Task: estimate the r2SCAN molecular dynamics result for a knocked-on silicon atom in cubic SiGe (No. 216) (PKA bonded to 4 Ge, 144-atom supercell, T = 0 K, recoil about 3° off [100] and 53° from the direction to a bonded neighbor, impact parameter 1.8 Å with the Ge atom 4.2 Å ahead, single trajectory at a PKA energy of 18.8 eV).
Answer: recoil atom displacement after 36.44 fs 3.35 angstrom, recoil atom displacement after 55.5 fs 4.07 angstrom, recoil atom displacement after 82.8 fs 4.25 angstrom, recoil atom displacement after 122.29 fs 5.04 angstrom, recoil atom displacement after 187.2 fs 5.94 angstrom and recoil atom displacement after 277.9 fs 6.21 angstrom

Task: estimate the r2SCAN molecular dynamics result for a knocked-on oxygen atom in Al₂O₃ (α-Al2O3 structure type, 4 coordinating Al atoms, supercell of 190 atoms at 0 K, initial momentum approx. 3° off one of its bonds in the direction of that neighbour, 3° from the vector to a coordinating atom, polar angle 120° from c, Al atom 1.9 Å ahead lying 0.1 Å off the recoil line, individual trajectory with initial kinetic energy 42.8 eV).
Answer: recoil atom displacement after 27.92 fs 0.89 angstrom, recoil atom displacement after 42.41 fs 1.07 angstrom, recoil atom displacement after 63.46 fs 0.50 angstrom, recoil atom displacement after 92.73 fs 0.16 angstrom, recoil atom displacement after 139.77 fs 0.21 angstrom and recoil atom displacement after 209.9 fs 0.13 angstrom

Q: What does r2SCAN molecular dynamics give for a knocked-on oxygen atom in HfO₂ (monoclinic baddeleyite structure, axes a < b < c, β = 99°, bonded to 4 Hf, 192-atom cell at 0 K, kicked along [0.17 -1 0.28], 30° from pointing at a bonded neighbour, on a line that passes 1.1 Å from the Hf atom 1.9 Å ahead, one trajectory after a recoil of 35.7 eV)?
A: The recoil atom displacement after 27.34 fs is 2.82 angstrom, the recoil atom displacement after 41.64 fs is 2.43 angstrom, the recoil atom displacement after 61.53 fs is 2.35 angstrom, the recoil atom displacement after 93.53 fs is 2.12 angstrom, the recoil atom displacement after 139.62 fs is 1.30 angstrom and the recoil atom displacement after 208.91 fs is 0.89 angstrom.

Task: estimate the r2SCAN molecular dynamics result for a recoiling Ge atom in Ge (Fd-3m) (bonded to 4 Ge, 144-atom cell at 0 K, kicked along [-1 0.19 0], 47° from pointing at a bonded neighbour, on a line that passes 1.5 Å from the Ge atom 4.5 Å ahead, one trajectory after a recoil of 20.6 eV).
Answer: recoil atom displacement after 58.25 fs 3.41 angstrom, recoil atom displacement after 89.33 fs 4.00 angstrom, recoil atom displacement after 131.09 fs 4.01 angstrom, recoil atom displacement after 200.33 fs 4.37 angstrom, recoil atom displacement after 301.17 fs 4.78 angstrom and recoil atom displacement after 446.43 fs 5.53 angstrom